{"formula": "C substituting for N in a TiN(001)/monoclinic ZrO2(010)/TiN(001) stack carrying 5.5 extra O atoms per nm²", "case": "in the electrode's outer plane at interface 1, at a site bonded to 5 Ti, 9.2×10¹³ per cm²", "xc": "PBEsol", "remark": "one site in one model", "Bader charge on C [e]": -1.60}